WNi2Cu in P4/mmm, (110) surface, 3.8 Å film / r²SCAN / electron work function 4.67 eV
rhombohedral LaBiFe₂O₆ in R32, No. 155 / SCAN (remark: doubtful: it includes the strain energy of another functional's geometry) / formation energy per atom -2.08 eV atom⁻¹
tetragonal Fr₂ZnF₄ in I4/mmm, No. 139, point defect O_F (next to 1 Zn), 1 of 20 replaced / HSE (remark: doubtful: it includes the strain energy of another functional's geometry) / ΔE_sub 3.91 eV
tetragonal Ni₈Sb(001) in I4/mmm, No. 139, film thickness 3.6 Å / MVS / D(E) averaged from about 0.2 eV below to about 0.2 eV above EF 1.639 states/eV per atom / spin polarization around the Fermi energy -89.51 % / max. atomic spin moment ms 0.679 μB
K2VBr6 in Fm-3m, (111) surface, 17.6 Å film / r²SCAN (remark: doubtful: the run may have ended in a false, metastable or unconverged electronic or spin state) / electron work function 6.00 eV
orthorhombic Cu₂GeSe₃, point defect Mo_Cu, 10% Mo-doped / r²SCAN / lattice parameter a 4.049 Å / cell parameter along the b axis 11.81 Å / cell parameter along the c axis 5.534 Å / average distance from the dopant site to its 4 nearest neighbors 2.402 Å / volumetric strain based on volume per atom 2.264 %
tetragonal Ba₂MgF₆ in I4/mmm, No. 139 / GGA-PBEsol / C33 85.66 GPa / C44 34.72 GPa / ν (Hill average) 0.276 / polycrystalline P-wave velocity 4.603 km s⁻¹ / transverse elastic wave velocity in the polycrystal 2.559 km s⁻¹ / elastic Debye temperature θD 347.1 K
ScCoCuIn in F-43m, neutral Cu vacancy, 32-atom cell / r²SCAN / average displacement of first-nearest-neighbor atoms away from the defect site -0.066 Å / maximum host-atom displacement 0.116 Å